Calculated properties

* clean (0001) surface of ruthenium, reaction MoCl5 → MoCl4* + Cl*, in-plane cell area 1.01 nm²: RPBE//r2SCAN+rVV10 (remark: not checked against measurements) reaction energy (from the separated reactants to the adsorbed products, with the surface annealed) -3.42 eV
* aqueous cleavage of the Si-C bond of Si(OH)3-CH=CH2 (a cluster model of a low-k film, as made or after a plasma) by OH⁻, extra explicit waters: 3, etchant: 1 M, mechanism: associative: DLPNO-CCSD(T)/CBS//B3LYP-D4 plus ωB97M-V/SMD solvation (remark: this method missed its lab check; B3LYP-D4 and ωB97M-V disagree, so the saddle may be misplaced) Gibbs energy barrier at 25 °C (largest rise from the reactants or any minimum reached first) 111.4 kJ/mol, log10 of the Eyring rate per bond in s⁻¹ (25 °C, 1 mol/L of etchant) -6.7